[r2SCAN+rVV10] Ba2GeSe5 (P21/c): average QTAIM charge of Ba = 1.47 e, average QTAIM charge of Ge = 1.00 e, average QTAIM charge of Se = -0.79 e
[DFT (r2SCAN)] In7ZnBa2 (P-4m2): occupation n_5p per In atom = 2.4, mean energy of the filled indium 5p states measured from the Fermi level = -2.72 eV
[DFT (r2SCAN)] Ga3IrBa4 (Pmm2): Ba 5d partial density of states at the Fermi level per eV per Ba atom = 0.71, Ir 5d partial density of states at the Fermi level per eV per Ir atom = 0.47, Ga 4s partial density of states at the Fermi level per eV per Ga atom = 0.024, Ga 4p partial density of states at the Fermi level per eV per Ga atom = 0.78
[DFT (r2SCAN)] Al10Co2Sc (Cmcm): mean atomic volume = 14.8 Å³ per atom
[DFT (r2SCAN)] Pt4Co5 (I4/mmm): d_NN(Co–Co) = 2.47 angstrom, shortest Co–Pt bond length = 2.52 angstrom
[DFT (r2SCAN)] Ga3IrSr (I4mm): occupation n_5d per Ir atom = 8.2, mean energy of the filled iridium 5d states measured from the Fermi level = -2.52 eV, occupation n_4s per Ga atom = 1.2, mean energy of the filled gallium 4s states measured from the Fermi level = -6.33 eV, occupation n_4p per Ga atom = 2.2, mean energy of the filled gallium 4p states measured from the Fermi level = -3.07 eV
[DFT (r2SCAN)] LaY2PuS4 (P2/m): ρλ product along the least favorable axis = 27.9 ×10⁻¹⁶ Ω m²
[DFT (r2SCAN)] PtRhCaSi2 (I-4m2): occupation n_4d per Rh atom = 8.5, mean energy of the filled rhodium 4d states measured from the Fermi level = -3.37 eV, occupation n_5d per Pt atom = 9.0, mean energy of the filled platinum 5d states measured from the Fermi level = -4.72 eV, occupation n_3p per Si atom = 3.1, mean energy of the filled silicon 3p states measured from the Fermi level = -4.15 eV
[DFT (r2SCAN)] Zr5Ge4 (Pnma): Zr 4d partial density of states at the Fermi level per eV per Zr atom = 0.62, Ge 4s partial density of states at the Fermi level per eV per Ge atom = 0.008, Ge 4p partial density of states at the Fermi level per eV per Ge atom = 0.083
[DFT (r2SCAN)] Ag2Mg5Y (Immm): unscreened Drude plasma frequency ħω_p = 5.38 eV, smallest principal value of unscreened ħω_p = 5.14 eV, lowest bulk plasmon energy = 10.19 eV, localised surface plasmon Q factor (−ε_1/ε_2) for 633 nm light = 0.72, percentage of solar radiation absorbed by an opaque slab = 28 %, T_vis of a 10 nm film = 25 %
[DFT (r2SCAN)] ScNiBaS3 (Cmcm): mean energy of the filled sulfur 3p states measured from the Fermi level = -3.83 eV
[r2SCAN+rVV10] TiTl4Se4 (P21/c): energy spacing of the two uppermost valence bands = 0.00 eV